First-principles data

When a La vacancy in hexagonal lanthanum(III) oxide (total magnetic moment 0 μB for q = -1 and 1 μB for q = -2, metastable configuration at q = -2) is calculated with HISS (remark: a lower electronic state was found; one charge is never the lowest (negative U); such values missed their lab check), the energy released on relaxing charge state -1 from the equilibrium geometry of charge state -2 to its own is 3.32 eV and the energy released on relaxing charge state -2 from the equilibrium geometry of charge state -1 to its own is 3.48 eV.
When the etch step *Al + *OH + HBr(g) → *Al-Br + H2O(g) (HBr turning OH into H2O) on hydroxylated α-Al2O3(1-102), with 4.1 terminal OH and 4.1 bridging OH per nm² (lateral cell area of 1.22 nm²) is calculated with r2SCAN+rVV10 (remark: not checked against measurements; no saddle was found), the energy barrier from the start of the reaction path is 0.00 eV.
We ran a collision-limit estimate on CCSD(T)//PBE0-D3(BJ) on the gas-phase reaction Pt(MeCp)2 → Pt(MeCp) + MeCp (remark: not checked against measurements) and found that its log10 of an upper bound on the high-pressure rate constant in s⁻¹ at 200 °C is -15.8, its log10 of an upper bound on the high-pressure rate constant in s⁻¹ at 300 °C is -9.4 and its log10 of an upper bound on the high-pressure rate constant in s⁻¹ at 400 °C is -4.8.
When a Cd substitutional in silicon-I (charge +1, spin 3/2, about Td symmetry, nucleus: Si with 4 Si at 2.35 to 2.36 Å, 9.73 Å from the atom with the most spin, mean of 12 alike) is calculated with HSE06 (remark: the isotropic part lacks core polarization), the ²⁹Si principal hyperfine coupling constant (smallest in magnitude) is 0.11 MHz, the ²⁹Si hyperfine parameter A_2 (principal values ordered by magnitude) is 0.16 MHz and the largest-magnitude principal component of A(²⁹Si) is -1.29 MHz.
When Mg and Si co-doped wurtzite Al0.75Sc0.25N (8.33% and 8.33% of cation sites, respectively) (zero external stress, random alloy modelled by one Al28Sc12Si4Mg4N48 SQS) is calculated with HSE06 (remark: not checked against measurements), the lattice parameter a is 3.231 Å and the unit-cell edge c is 4.986 Å.
We ran RPBE//rev-vdW-DF2 on the reaction TiCpCl3* → TiCpCl2* + Cl* on Al-terminated Al3Ti(110) (remark: this method puts whole depositions too far uphill) and found that its reaction energy relative to isolated adsorbed species, without coadsorbate interactions is -0.43 eV.
We ran transition-state theory on optB88-vdW//r2SCAN+rVV10 (no better than guessing on published processes) on the initial uptake of MoCl5 after the inhibitor 2,2,6,6-tetramethyl-3,5-heptanedione (enol) (100 Pa; a full layer wherever it stays) on clean Mo(110) vs. a-Si3N4 bearing 4.3 NH2/nm² and 4.3 NH/nm² (precursor pressure at the surface 10 Pa) (remark: r2SCAN+rVV10 missed its lab check on sticking probabilities; first steps on ideal surfaces, not a film's selectivity; one patch of a glass that a learned potential made; the slab has a lower form; this approach missed its lab check on selectivity; uptake on Mo(110) may be too high; uptake on Si3N4 may be too high) and found that its base-10 logarithm of the uptake rate on Mo(110) relative to Si3N4 at 250 °C is 16.1, its base-10 logarithm of the uptake rate on Mo(110) relative to Si3N4 at 400 °C is 13.8 and its base-10 logarithm of the uptake rate on Mo(110) relative to Si3N4 at 550 °C is 12.4.
When the reaction Hf(OtBu)4 → C16H35HfO4* + H* (by C-H scission; Hf(OtBu)4 = tetrakis(tert-butoxo)hafnium) at a full inhibitor layer of trimethoxy(propyl)silane (bound by Si(nPr)(OMe)3 → SiC6H15O3* + ½ H2; 1.9 per nm²), less one molecule per cell, on bare Ru(0001) (1.57 nm² cell, gas at 10 Pa) is calculated with transition-state theory on rev-vdW-DF2//r2SCAN+rVV10 (remark: not checked against measurements; assumes that the H is carried off; with estimated vibrations), the common logarithm of the net per-site reaction rate in s⁻¹ at 150 °C, competition from other reactions ignored is -0.6, the common logarithm of the net per-site reaction rate in s⁻¹ at 250 °C, competition from other reactions ignored is -1.6 and the common logarithm of the net per-site reaction rate in s⁻¹ at 350 °C, competition from other reactions ignored is -2.2.
When gaseous Ru(allyl)I(CO) (name: (allyl)(carbonyl)iodoruthenium) is calculated with ωB97M-V//ωB97X-D3(BJ), the Ru 4d contribution to the hole orbital after ionisation without geometry relaxation is 74 %, the I 5p contribution to the hole orbital after ionisation without geometry relaxation is 12 %, the C 2p contribution to the hole orbital after ionisation without geometry relaxation is 6 %, the Ru 5s contribution to the hole orbital after ionisation without geometry relaxation is 5 % and the root-mean-square (RMS) radius of the orbital from which the electron is removed in vertical ionization is 1.5 Å.
We ran rev-vdW-DF2 on the band of the N-H stretch of weakly hydrogen-bonded NH bonded to two Si (one mode per cell) at the reacting site after the step N-MoF5* + N2H4 → N-MoF4(NHNH2)* + HF (earlier: MoF6 binds at N-H and loses F as HF; one surface proton had also moved) on β-Si3N4(0001) covered with NH2 (6.0 nm⁻²) and NH (6.0 nm⁻²) (lateral cell size 1.5 nm²) (remark: not checked against measurements; the product may have lower forms) and found that its per-cell infrared absorption intensity for light polarized normal to the surface is 10 km/mol.
We ran RPBE//r2SCAN+rVV10 on the reaction SiF4(g) → SiF3* + F* (dissociative adsorption; SiF3 goes to the C atom and F to the Si atom) at an atom of a step's edge and a top atom bonded to it (bare C and bare Si) on stepped (0001) surface of 4H-SiC (bilayer step height), all other surface sites capped by H (2.62 nm² slab cell) (remark: r2SCAN+rVV10 missed its lab check on barriers) and found that its activation barrier relative to the adsorbed state is 0.30 eV, its transition-state energy relative to the separated reactants is 0.46 eV, its reverse barrier is 1.99 eV and its energetic span of the reaction path (largest rise from any state to a later one) is 0.46 eV.
When an In atom (bonded to 6 O; 3.74 Å from the defect) at interstitial H (charge -1; as a hydroxyl; nearest metals Ga at 2.5 Å, Zn at 2.5 Å, In at 2.6 Å, In at 2.6 Å and Zn at 3.3 Å) in amorphous InGaZnO4 (cooled at 3 K/ps) is calculated with r2SCAN (remark: such values missed their lab check, which had only other elements; a learned potential made the glass; it may ionize in a larger cell; metals trap two of the electrons, and in HSE06 such forms are almost never as stable as charge +1), the QCC C_Q for In-115 is 283 MHz and the electric field gradient asymmetry parameter is 0.32.